According to r2SCAN + spin-orbit coupling, Ag1 As1 O3 [C2/m] (remark: The undoped crystal's own electrons and holes change the coefficient by 10 μV/K or more up to 10¹⁹ per cm³ at 900 K, and the second set's often at heavier doping and lower temperature too. Those values, of which some even have their sign reversed, hang on the gap, and on giving electrons and holes the same relaxation time. r2SCAN usually makes a gap too narrow. HSE06 gives these bands a gap of 1.97 eV) has an intrinsic conductivity normalised by the scattering time τ along the axis of highest σ at 600 K of 0.0028 ×10¹⁸ per Ω m s, an intrinsic conductivity normalised by the scattering time τ along the axis of highest σ at 900 K of 0.072 ×10¹⁸ per Ω m s, an undoped σ/τ along the second-best conducting axis at 600 K of 0.0021 ×10¹⁸ per Ω m s, an undoped σ/τ along the second-best conducting axis at 900 K of 0.056 ×10¹⁸ per Ω m s, a smallest eigenvalue of the σ/τ tensor at zero doping and 600 K of 0.0020 ×10¹⁸ per Ω m s and a smallest eigenvalue of the σ/τ tensor at zero doping and 900 K of 0.055 ×10¹⁸ per Ω m s.